DFT results

Hf2GeSiO8 (I-4) by HSE06@PBE => calculated band gap 6.37 eV
Be$_{2}$Ir$_{4}$GaAl (R$\bar{3}$m), -0.8% biaxial strain in the (0001) plane by LAK => calculated band gap 0.00 eV
CaLaFe$_{2}$O$_{6}$ (Fm$\bar{3}$m) by DFT-r2SCAN => calculated band gap 0.00 eV
S$_{2}$SiO$_{6}$ (P2$_{1}$/c), on the lattice of Se2SiO6 by DFT (LDA) => calculated band gap 5.02 eV